Computed values

Pu6PaO12 in R-3
functional: r²SCAN+U
mean Bader charge (Pa): 2.90 e
mean Bader charge (Pu): 2.18 e
mean Bader charge (O): -1.33 e

RbMnInI4 in P21/m
functional: r²SCAN+U+rVV10
mean Bader charge (Rb): 0.83 e
mean Bader charge (Mn): 1.13 e
mean Bader charge (In): 0.69 e
mean Bader charge (I): -0.66 e